At the PBEsol+D3(BJ) level, a two-dimensional structure of Bi2SeS2 in Pm (layer number N = 1) (remark: doubtful) shows an ionization potential of 6.21 eV.
In the lab, PbS (Fm-3m) shows an ionisation energy of 5 eV (photoemission threshold). According to PBE, a (001) slab of B1 PbS (thickness t = 5.9 Å) has an ionization potential of 4.47 eV.
According to HSE06@PBE, a (001) slab of SrCaSi in Pnma (thickness t = 18.0 Å) has an ionization potential of 2.66 eV.
At the r2SCAN level, a (100) slab of ordered In0.2Ga0.8As in I-4 (thickness t = 9.1 Å) shows an ionization potential of 5.17 eV.
At the PBE+D4 level, a sheet of SbGaSe2Te in R3m (1 layer) (remark: doubtful) shows an ionization potential of 4.46 eV.
At the PBEsol level, a (10-10) slab of wurtzite CuCl in P63mc (thickness t = 6.4 Å) shows an ionization potential of 5.08 eV.
According to PBEsol, the (010) surface of In2Ga2As3Sb in Cm (6.3 Å film) has an ionization potential of 4.87 eV.
According to PBE, a (11-20) slab of ordered AlSb0.5P0.5 in R3m (thickness t = 4.1 Å) has an ionization potential of 5.38 eV.